intermetallic La₂Pt₄Sn₃Bi (P4̄m2) was studied in r2SCAN meta-GGA, where its average volume of lanthanum atoms by Bader partitioning equals 23.3 Å³, its average volume of platinum atoms by Bader partitioning equals 25.8 Å³, its average volume of tin atoms by Bader partitioning equals 20.2 Å³ and its average volume of bismuth atoms by Bader partitioning equals 23.8 Å³.

intermetallic Ti₄SnBi (C2/m) was studied in r2SCAN meta-GGA, where its average volume of titanium atoms by Bader partitioning equals 14.7 Å³, its average volume of tin atoms by Bader partitioning equals 26.3 Å³ and its average volume of bismuth atoms by Bader partitioning equals 27.8 Å³.

lanthanum ruthenium gallium carbide (LaRu₂GaC) (Cmcm) was studied in r2SCAN meta-GGA, where its average volume of lanthanum atoms by Bader partitioning equals 19.9 Å³, its average volume of ruthenium atoms by Bader partitioning equals 18.5 Å³, its average volume of gallium atoms by Bader partitioning equals 14.7 Å³ and its average volume of carbon atoms by Bader partitioning equals 12.1 Å³.

Within r2SCAN meta-GGA, calcium palladium germanide (Ca₄PdGe) (C2/c) is found to have an average volume of calcium atoms by Bader partitioning of 18.6 Å³, an average volume of palladium atoms by Bader partitioning of 47.5 Å³ and an average volume of germanium atoms by Bader partitioning of 54.3 Å³.

Within r2SCAN meta-GGA, Na₂Te₂O₇ (Imma) is found to have an average volume of sodium atoms by Bader partitioning of 8.6 Å³, an average volume of tellurium atoms by Bader partitioning of 8.6 Å³ and an average volume of oxygen atoms by Bader partitioning of 14.7 Å³.

Sc4GaGeN (Cmcm) was studied in r2SCAN meta-GGA, where its average volume of scandium atoms by Bader partitioning equals 11.7 Å³, its average volume of gallium atoms by Bader partitioning equals 34.3 Å³, its average volume of germanium atoms by Bader partitioning equals 34.7 Å³ and its average volume of nitrogen atoms by Bader partitioning equals 13.5 Å³.

Within r2SCAN meta-GGA, LaRhGa4Ge2 (P4/mmm) is found to have an average volume of lanthanum atoms by Bader partitioning of 22.9 Å³, an average volume of rhodium atoms by Bader partitioning of 20.4 Å³, an average volume of gallium atoms by Bader partitioning of 16.2 Å³ and an average volume of germanium atoms by Bader partitioning of 21.9 Å³.

RbUSe₂F (P2₁/m) was studied in r2SCAN+rVV10, where its average volume of rubidium atoms by Bader partitioning equals 28.1 Å³, its average volume of uranium atoms by Bader partitioning equals 20.5 Å³, its average volume of selenium atoms by Bader partitioning equals 40.5 Å³ and its average volume of fluorine atoms by Bader partitioning equals 17.0 Å³.